Calculated properties

[DFT-HSE06] Br3Cs2IMg (space group Immm, orthorhombic), at 1.5 gigapascals: V/N = 37.4 Å³/atom
[PET-OMat-S (machine-learned potential)] ScTi4Mg5 intermetallic (space group P4/mmm, tetragonal): bulk elastic modulus = 62 GPa
[DFT-HSE06] Nb6NiBi2 intermetallic (space group P-62m, hexagonal): V/N = 18.8 Å³/atom
[DFT-r2SCAN] ZrFePt4 intermetallic (space group F-43m, cubic): V/N = 16.8 Å³/atom
[optB88-vdW] ReMo3SSe7 (space group Pm) (remark: doubtful: it includes the strain energy of another functional's geometry): E_form = -0.59 eV atom⁻¹
[DFT (LDA)] scheelite-type PbWO4 (space group I41/a), +0.5% uniaxial strain along [001]: average electron effective mass = 0.93 m₀
[vdW-DF-cx] ZrBi intermetallic (space group P213, cubic): N(E) within ~0.2 eV of EF = 0.484 states/eV per atom
[HSE06+D3] Ge2H6O2S (space group Cmcm, orthorhombic), uniaxial strain ∥ [010]: -1.5%: V/N = 14.3 Å³/atom
[DFT-r2SCAN] Ba8Sn3GeP8 (space group P1) (remark: doubtful: it includes the strain energy of another functional's geometry): E_form = -1.00 eV atom⁻¹
[DFT-r2SCAN] KHgCl3 (space group Pm-3m): unit cell dimension a = 5.269 Å, D_calc = 3.929 g cm⁻³, avg. NN distance rNN = 2.852 Å
[revPBE0] cesium iridium sulfide (Cs4IrS4) (space group C2/m, monoclinic), +3% [100] uniaxial strain, lateral dimensions fixed (remark: not the ground state): maximum local spin moment = 1.507 Bohr magnetons
[MACE-MPA-0 (machine-learned potential)] lead tin sulfide (Pb2SnS3) (space group I4/mmm, tetragonal): E_form = -0.49 eV atom⁻¹